Calculated properties

We ran HSE06 on the GeSiC (010) surface (Cm, No. 8) (t_film = 8.3 Å) (remark: doubtful: the cell may not be fully relaxed) and found that its work function is 4.41 eV. When a two-dimensional (2D) nanosheet of ScSbSeTe2 (C2/m, No. 12) (2L) is calculated with r2SCAN+D3(BJ), the EA is 4.22 eV. When Ca2Ni (P-1, No. 2) is calculated with PET-OMat-S (machine-learned potential), the mean atomic volume is 28.6 Å^3/atom. We ran r2SCAN+SOC on substitutional Sr on the K site in KPtF6 (R-3m, No. 166) (with 12.5% strontium) and found that its density of states within about 0.4 eV of the Fermi energy is 0.414 states/eV per atom. We ran rigid-ion Morse (force field) on Mg2Zn2SnSiO8 (C2/m, No. 12) and found that its S-wave velocity of the polycrystalline material is 3.639 km/s and its Debye temperature from elastic constants is 549.9 K. We ran MACE-MPA-0 (machine-learned potential) on Zr4Ta2C5 (C2/m, No. 12) and found that its mean atomic volume is 13.4 Å^3/atom. When MnPtSeS3 (Pm) is calculated with HSE06 (remark: not the ground state), the largest local spin magnetic moment μ_spin is 3.592 μ_B. We ran PBEsol on a neutral Au-on-Nb antisite defect in Zr2NbAu (P4/mmm, No. 123) (32-atom supercell) and found that its density of states within about 0.4 eV of the Fermi energy is 1.016 states/eV per atom. When substitutional Sb on the Si site in Al5Si (P31m, No. 157) (substitution level 1/12) is calculated with r2SCAN+SOC, the density of states within about 0.4 eV of the Fermi energy is 0.401 states/eV per atom. We ran r²SCAN on substitutional C on the B site in a sheet of BSe (substitution level 1/32) and found that its work function is 3.43 eV. When Au substituting for Pt in TiTaPtAl3 (Amm2) (1 in 6) is calculated with LDA, the density of states within about 0.4 eV of the Fermi energy is 0.476 states/eV per atom. When the Sc6PtSe5 (010) surface (C2/m, No. 12) (t_film = 5.7 Å) is calculated with r²SCAN, the E_surf is 0.90 J m⁻².